| compound | symmetry | system | method | formation energy [eV] |
|---|---|---|---|---|
| α-Bi2SeO5 | Aem2 | neutral O vacancy (site 1 of 6), 32-atom cell, from the pure elements | r²SCAN+D3(BJ) | 2.6 |
| NbSe₂ | - | neutral Nb_Se center in a sheet, supercell of 36 atoms, under selenium-rich conditions | PET-OMAD-S (machine-learned potential) | 5.6 |
| Y₂Ti₂GeSi | P4mm, tetragonal | neutral V_Ti center, 24-atom host supercell, chemical potentials taken from the elemental phases | LDA | 2.6 |
| V₂AlC MAX phase | - | neutral Vac_C center, 32-atom host supercell, chemical potentials taken from the elemental phases | PBEsol | 2.6 |